Calculated properties

[LAK + defect scattering theory] RuAl in No. 221, Nᵢ center (remark: not checked against measurements): residual resistivity increase per at.% of defects, dilute limit = 3.79 μΩ cm per at.%
[TASK on r2SCAN+rVV10 geometries] a shorted capacitor of polar (Pca21) ZrO2 (001) between Ti(0001) electrodes, 8 cation planes thick, hcp Ti strained to fit the film, abrupt single-domain model, polarization counted from cubic fluorite (remark: the same calculation in r2SCAN+rVV10 missed its lab check; includes any change in the interface's bonding): ΔφBn on switching P from pointing toward the electrode to pointing away from it = 0.14 eV
[ωB97X-D3(BJ)] gaseous TaCl2Br, name: bromodichlorotantalum (remark: a ground state's spin is unsure): tantalum–chlorine distance (centre to ligand) = 2.273 Å, d(Ta–Br) = 2.439 Å, smallest Br–Ta–Cl bond angle = 114 °, maximum Br-Ta-Cl angle = 115 °, Cl–Ta–Cl angle = 131 °
[r²SCAN] amorphous InGaZnO_x (In/Ga/Zn molar ratio 1/4/1), In atom (bonded to 6 O; to 5 O without the defect; 2.86 Å from the defect) at interstitial H (charge -1; as a hydroxyl; nearest metals Ga at 2.6 Å, In at 2.7 Å, In at 2.8 Å, In at 2.9 Å and Zn at 2.9 Å) (remark: not checked against measurements; a learned potential made the glass; metals trap two of the electrons, and in HSE06 such forms are almost never as stable as charge +1; includes a lasting rearrangement of the glass; without the cell's charged background, about 0.2 eV higher per unit of positive charge; with the core hole its sign may differ): In 1s binding energy shift without final-state effects, relative to the In average in the defect-free film = -0.29 eV, ΔEB(In 1s, initial state) with respect to the same site in the defect-free cell = -0.65 eV
[DD-RSH-CAM] alpha-quartz SiO2 in P3221, P on O's site (remark: this charge state isn't settled): closest phosphorus–oxygen distance, charge state +1 = 1.81 Å, off-centre displacement of the P atom at charge +1 = 1.16 Å, closest phosphorus–silicon distance, charge state 0 = 2.16 Å, off-centre displacement of the P atom at charge 0 = 0.77 Å, closest phosphorus–silicon distance, charge state -1 = 2.09 Å, off-centre displacement of the P atom at charge -1 = 0.80 Å
[r²SCAN] Si in No. 227, periodically ordered alloy containing 1 C_Si per 32 Si lattice sites, cell formula Si₃₁C, SG I4̄3m, charge 0, shear plane (111), shear direction [112̄], other σij = 0: volumetric strain at a shear strain of 42% = -7.3 %
[r2SCAN with HSE06 band edges] 3C-SiC in F-43m, B on C's site, with the pure elements as reservoirs (remark: not checked against measurements): ΔHf (EF = E_VBM + Eg/2) = 2.40 eV, defect charge state q (EF at midgap) = -1 e
[scalar-relativistic r2SCAN] isolated Co⁰–Hf⁰ atom pair, lowest-energy spin-unrestricted solution found: excess of α over β electrons at an interatomic distance of 0.7 Å = 3, excess of α over β electrons at an interatomic distance of 0.9 Å = 1, excess of α over β electrons at an interatomic distance of 1 Å = 1, excess of α over β electrons at an interatomic distance of 1.1 Å = 1, excess of α over β electrons at an interatomic distance of 1.2 Å = 1, excess of α over β electrons at an interatomic distance of 1.3 Å = 1
[one-shot HSE06 on r2SCAN+rVV10 orbitals and geometries] unsupported (2̄01) thin film of β-phase (C2/m) Ga₂O₃ with a thickness of 6 cation layers, indexed on a 12.2 × 3.0 × 5.8 Å cell, 2×1 cell, with 1 × (O replaced by 2 F) on each face per 45 Å² cell (remark: not checked against measurements; the k-mesh can miss a band edge): EA (bulk band edge, mean of both faces) = 6.29 eV
[LAK on r2SCAN geometries] gallium zinc oxide (amorphous, 1 Ga per 1 Zn), Zn atom (bonded to 4 O; 3.61 Å from the defect) at interstitial H (charge -1; as a hydroxyl; nearest metals Zn at 2.3 Å, Ga at 2.3 Å, Ga at 2.5 Å, Ga at 3.2 Å and Zn at 3.3 Å) (remark: such values missed their lab check; a learned potential made the glass; it may ionize in a larger cell; metals trap two of the electrons, and in HSE06 such forms are almost never as stable as charge +1; includes a lasting rearrangement of the glass; the sign means little, as η is near 1): ⁶⁷Zn quadrupole coupling C_Q (eQV_zz/h) = -39.4 MHz
[RPBE] body-centered cubic Mo, Be_Mo center (remark: the same calculation in PBEsol missed its lab check): diagonal component of the isotropic elastic dipole tensor, P11 = P22 = P33 (positive for lattice expansion) = -7.9 eV
[HSE] interstitial hydrogen near the interface of SiO₂ with Si₀.₇₅Ge₀.₂₅(001) pseudomorphically strained to Si, 0.4 Å inside a-SiO₂ from interface 1, Si coordination number 1 (q = +1) and 1 (q = -1) (remark: one site in one model; includes a wider rearrangement of the stack; this method missed its lab check; includes rebonding): configuration-coordinate difference ΔQ between the +1 and -1 charge states = 8.4 amu^½ Å
[r2SCAN+rVV10//rev-vdW-DF2] CHC* + O* → C2* + OH* step on the (110) surface of W (remark: the same calculation in rev-vdW-DF2 missed its lab check): activation barrier with respect to the separately adsorbed reactants = 1.94 eV
[PBEsol on r2SCAN geometries] NiSi in No. 62, Ga_Ni center, chemical-potential range limited by precipitation of the pure elements or by vacancies forming spontaneously, without other compounds as competing phases (remark: not checked against measurements): solution energy of Ga under Ni-rich conditions, relative to bulk Ga = 2.67 eV, solution energy of Ga under Si-rich conditions, relative to bulk Ga = 1.49 eV
[optB88-vdW//rev-vdW-DF2] reaction Ta(N(CH3)2)3(NH2)* + H* → Ta(N(CH3)2)2(NH2)* + HN(CH3)2* on N-terminated ε-TaN(10-11) (remark: this method puts whole depositions too far uphill): surface reaction energy ΔE, each adsorbate in its own cell = 0.38 eV
[r2SCAN+rVV10//rev-vdW-DF2] dissociation of adsorbed CHNH into HCN* and H* on Al-terminated Al₃Ta(110) (remark: not checked against measurements): surface reaction energy ΔE, each adsorbate in its own cell = 0.56 eV
[r2SCAN+rVV10] layered hexagonal AlN co-doped with 8.33 cat% Ca and 8.33 cat% Si, held flat, film constrained in plane to the (0001) net of the wurtzite phase, equibiaxial strain +2%, alloy modeled by one Al₄₀Ca₄Si₄N₄₈ SQS (remark: not checked against measurements): a-axis lattice constant = 3.204 Å, unit-cell parameter c = 4.359 Å
[LAK + defect scattering theory] NiAl in No. 221, W_Ni center (remark: not checked against measurements): residual resistivity increase per at.% of defects, dilute limit = 14.4 μΩ cm per at.%
[r2SCAN+rVV10//rev-vdW-DF2] bond-breaking step that turns adsorbed HfHCl into adsorbed HfH plus chlorine adatom on Hf/N-terminated HfN(100) (remark: the same calculation in rev-vdW-DF2 missed its lab check; the program warned about an electronic state): barrier height from the adsorbed reactant to the transition state = 1.14 eV
[optB88-vdW//rev-vdW-DF2] CH₂ adsorbed on the Al-terminated (110) surface of γ-TiAl (remark: the same calculation in rev-vdW-DF2 missed its lab check): formation energy ΔEf with respect to gaseous CH₄ and H₂ = 0.51 eV
[PBE0-D3(BJ) on r2SCAN+rVV10 geometries] Ta₃N₅ (amorphous), over an ensemble of 5 cells of 112 atoms (remark: a learned potential made the glass): calculated median electronic gap at k = 0 including band tails = 3.00 eV
[B2GP-PLYP-D3(BJ)//ωB97X-D3(BJ)] gas-phase DEA reaction TiOBr₂ + e⁻ → TiBr₂⁻ + O (remark: not checked against measurements; a ground state's spin is unsure): 0 K thermochemical threshold energy = 5.49 eV
[ωB97M-V//ωB97X-D3(BJ)] gas-phase electron-impact dissociative ionization AuBr₃ + e⁻ → AuBr₂⁺ (rearranged) + Br + 2e⁻ (remark: not checked against measurements; a ground state's spin is unsure): 0 K thermochemical threshold energy = 10.74 eV
[r2SCAN+rVV10] pristine monolayer hexagonal BN (h-BN), free-standing, with a single cesium atom on it, at the transition state for crossing the sheet: atom-to-midplane distance of the sheet = 0.11 Å, Bader charge of Cs = 0.77 e, Hirshfeld spin population of Cs, N↑ − N↓ = 0.12 μ_B, total magnetisation = 1 μ_B, distance of closest approach between Cs and B atoms = 2.43 Å, distance of closest approach between Cs and N atoms = 2.49 Å
[B2GP-PLYP-D3(BJ)//ωB97X-D3(BJ)] unimolecular decomposition of C₂H(g) to C2(g) and H(g), parent molecule: ethynyl radical (remark: not checked against measurements): BDE at 0 K = 4.86 eV
[PBE0-D3(BJ)//ωB97X-D3(BJ)] the gas-phase dissociative electron attachment e⁻ + BBr3(CO) → BBr2(CO) + Br⁻ (remark: not checked against measurements): 0 K thermochemical threshold energy = -0.63 eV
[r²SCAN] amorphous In-Ga-Zn oxide (In:Ga:Zn = 2:1:1), In atom (neighbours O at 2.10, 2.12, 2.28, 2.32 and 2.34 Å; H at 1.82 Å; nearest metal In at 3.15 Å; 1.81 Å from the defect) at an O vacancy holding one H (charge -1; as H on metal; the missing O was bonded to 3 In and 1 Ga; nearest metals In at 1.8 Å, In at 2.4 Å, Ga at 2.6 Å, In at 3.5 Å and In at 3.6 Å) (remark: not checked against measurements; a learned potential made the glass; it may ionize in a larger cell; metals trap two of the electrons, and in HSE06 such forms are almost never as stable as charge +1; includes a lasting rearrangement of the glass; without the cell's charged background, about 0.2 eV higher per unit of positive charge; with the core hole its sign may differ): In 1s binding energy shift without final-state effects, relative to the In average in the defect-free film = -0.14 eV, ΔEB(In 1s, initial state) with respect to the same site in the defect-free cell = -0.28 eV
[ωB97X-D3(BJ)] reactant complex of the gas-phase abstraction Ru(cymene)(tmm) + OH → Ru(cyclo[C(CH(CH3)2)CHCHC(CH2)CHCH])(tmm) + H2O, doublet; cymene: p-cymene, tmm: trimethylenemethane: interatomic distance R(C-H) for the bond cleaved during the reaction = 1.10 Å, Mayer bond order (MBO) of the C–H bond cleaved during the reaction = 0.96, O-H internuclear distance for the bond formed in going from reactants to products = 4.77 Å, Mayer bond order of the O–H bond formed in the reaction = 0.00
[HSE06 on r2SCAN+rVV10 geometries] wurtzite ZnO doped with Sc (4.17% of cation sites), charge-compensated by cation vacancies (2.08% of cation sites), cell relaxed to zero stress, single Zn₄₅Sc₂O₄₈ SQS, lowest-energy polarization inversion path found with no imposed uniformity, 48 f.u.: calculated energy band gap (at the transition state) = 2.64 eV
[CCSD(T)//ωB97X-D3(BJ)] gaseous AlF3(CO), name: carbonyltrifluoroaluminium (remark: not checked against measurements): vertical ionization potential = 14.67 eV, VEA = -0.04 eV, AEA = 1.20 eV, first VDE of the corresponding monoanion = 2.33 eV
[HSE06 on r2SCAN geometries] amorphous InGaZnO4 of low density (5.24 g/cm³), In atom (bonded to 6 O; 3.34 Å from the defect) at an O vacancy (charge 0; the missing O was bonded to 2 Ga and 1 Zn; nearest metals Zn at 1.5 Å, Ga at 1.5 Å, Ga at 2.6 Å, In at 3.3 Å and In at 3.8 Å) (remark: such values missed their lab check, which had only other elements; a learned potential made the glass; includes a lasting rearrangement of the glass): ¹¹⁵In nuclear quadrupole coupling constant (C_Q) = -333 MHz
[r2SCAN+rVV10] slab of AlN(0001) with NH₃ on one quarter of the topmost Al atoms and NH₂ on all the others, etch step *Al + *NH2 + HF(g) + H2O(g) → *Al-F + H2O(g) + NH3(g) (HF turning NH2 into NH3, with H2O as the proton's relay), 1.00 nm² surface cell (remark: the polar slab has an unscreened field): outward dipole difference per cell, μ_final − μ_initial, between the surfaces after and before the step, with any gaseous product desorbed = -0.20 e Å